First-principles data

HSE run on monoclinic ZrO2 (P21/c), Ca on Zr's site next to N on O's site finished: metastable (3+/4+) charge transition level above the VBM = 0.38 eV, metastable (3+/4+) charge transition level below the CBM = 4.90 eV, metastable (3−/2−) charge transition level above the VBM = 2.31 eV, metastable (3−/2−) charge transition level below the CBM = 2.97 eV
r2SCAN+rVV10 shifted to the HSE06 gap run on FrIBr2 (R-3m, rhombohedral) finished: Abbe's number = 13
r2SCAN+rVV10 run on 1L SnSe in contact with Ca2N (remark: the sheet didn't stay whole) finished: out-of-plane spacing between the 2D layer and the electrode = 2.446 angstrom
r2SCAN with HSE06 band edges run on In3PO4 (P63, hexagonal), O-site N, growth environment in which the defect forms most readily, lattice site 2b (1/3, 2/3, 0.19) finished: defect formation energy at mid-gap = 0.75 eV